diamond cubic Si, substitutional Ag atom, q = 0, S = 1/2, approximate Cs symmetry | PBEsol on HSE06 geometries (remark: not the lowest state that a search found; not HSE06's ground state; may be spin-contaminated; sensitive to the k-mesh) | total net spin on silver atoms 0.14 electrons | total net spin on silicon atoms 0.86 electrons
alpha-quartz SiO2, Si-site Ag, q = 0, S = 1/2, approximately C2 symmetry | HSE06 (remark: HSE06, which gave the structure, may spread the hole too far) | total net spin on silver atoms 0.10 electrons | total net spin on oxygen atoms 0.89 electrons | total net spin on silicon atoms 0.01 electrons